Calculated properties

Compound, Symmetry, Theory, Optical transmission through the wire-grid polarizer (WGP) at 248 nm [%]
Tl₂Ti₂O₇, Pnma, "Meep, on r2SCAN with the gap of HSE06", 41